Calculated properties

amorphous InGaZnO4 of low density (5.53 g/cm³), In atom (bonded to 5 O; 3.95 Å from the defect) at interstitial H (charge +1; as a hydroxyl; nearest metals Ga at 2.3 Å, Ga at 2.3 Å, Zn at 2.5 Å, In at 2.9 Å and In at 3.0 Å)
functional: r2SCAN meta-GGA
remark: such values missed their lab check, which had only other elements; a learned potential made the glass; includes a lasting rearrangement of the glass
indium-115 quadrupolar coupling C_Q: 137 MHz
electric field gradient asymmetry parameter: 0.68